Computed values

- tetragonal Y5SiSe4 in I4/m: PBEsol ΔHf -1.72 eV/atom
- (100) tetragonal TaP surface in I4_1md, 9.9 Å film: LDA (remark: doubtful: it includes the strain energy of another functional's geometry) surface energy 3.16 J/m²
- hexagonal MgTa3B8 in P6/mmm, V_B (q = 0) (site 2 of 2), 48-atom cell, from the pure elements: PBEsol defect formation enthalpy ΔHf 0.26 eV
- orthorhombic Mg2RhIn3 in Pmma: r2SCAN+D3(BJ)-ATM D(E) averaged from about 0.4 eV below to about 0.4 eV above EF 0.312 states/eV per atom